Simulation summary

Within HSE06-D3(BJ)//r²SCAN+rVV10, the reaction YCl2* + F* + HCl(g) → YCl3* + HF(g) at a top Y atom (originally bonded to 8 F) on (010) facet of YF3 (A = 1.66 nm² per surface cell) (remark: not checked against measurements) is found to have a reaction energy of the ligand's uptake of 0.03 eV. Within RPBE//r²SCAN+rVV10, the reaction Zr* + F* + Si(CH3)3(OCH3)(g) → Zr(OCH3)* + SiF(CH3)3(g) at a top Zr atom (originally bonded to 6 F) on (-111) surface of β-ZrF4 (A = 1.80 nm² per surface cell) (remark: not checked against measurements) is found to have a reaction energy of the ligand's uptake of -0.42 eV.